As measured, CuInS2 (I-42d) has an ionisation energy of 5.05 eV. According to HSE06 hybrid DFT, a (110) slab of chalcopyrite copper indium disulfide (space group I-42d) (slab thickness = 5.9 Å) has an IP of 5.96 eV.
At the PBE+D3(BJ) level, Sn_Ga (site 2 of 4) in ordered GaSe0.75S0.25 (space group P3m1) (1 in every 16 substituted) shows an a of 3.758 Å, a c lattice constant of 15.78 Å, an average distance from the impurity site to the 4 nearest atoms of 2.639 Å and a change in cell volume per atom of 0.645 %.
According to SCAN, a sheet of SnMgGe2O4 (remark: doubtful) has an IP of 5.49 eV.
At the DFT-LDA level, a (10-10) slab of Al3InSc2N6 (space group P31m) (slab thickness = 14.8 Å) shows an IP of 4.50 eV.
At the DFT (PBE) level, a (100) slab of ZnMg5O6 (space group C2/m) (slab thickness = 12.7 Å) shows an IP of 5.26 eV.
At the r2SCAN meta-GGA level, a (100) slab of Al3Cu2Ag (space group C2) (slab thickness = 9.1 Å) shows a vacuum work function of 4.50 eV.
At the r2SCAN meta-GGA level, Ga4Sc12CN15 (space group R3m) shows a max. atomic spin moment ms of 0.393 μB.
At the DFT (PBEsol) level, a (010) slab of Si2As2O (space group Cmc21) (slab thickness = 6.3 Å) shows an E_vac − E_CBM of 4.08 eV.